Simulation summary

formula  space group  theory  density [g/cm3]  ΔE vs. competing phases [meV per atom]  E_coh [eV atom⁻¹]
CdMoSeO₆  P2₁2₁2, no. 18  r2SCAN+rVV10  5.36  60  4.53